{"formula": "α-cristobalite SiO₂(101) with a single-silanol density of 4.9 nm⁻²", "case": "band of the O-H stretch of weakly hydrogen-bonded OH bonded to Si (4 modes per cell) at the reacting site before the step O-MoOCl3* + H → O-MoOCl2* + HCl (earlier: MoOCl4 binds at O-H and loses Cl as HCl), A_cell = 1.6 nm²", "xc": "r2SCAN+rVV10", "remark": "such values missed their lab check in r2SCAN+rVV10; rough for a hydrogen-bonded group", "ν_anh (Morse estimate) [cm⁻¹]": 3564}